Simulation summary

formula	case	theory	remark	net per-cycle Ru growth at 100 °C [atoms/nm²]	net per-cycle Ru growth at 200 °C [atoms/nm²]
thermal ALD of ruthenium films on Ru(10-11) from RuO<sub>4</sub>, with NH<sub>3</sub> as the second reactant	doses: 10 Pa for 2 s then 100 Pa for 10 s, with 5 s purges	a mean-field microkinetic model on RPBE//rev-vdW-DF2 (worse than guessing on published processes)	this model missed its lab check; no growth of Ru; that may be false, as this functional puts deposition too far uphill	0.00	0.00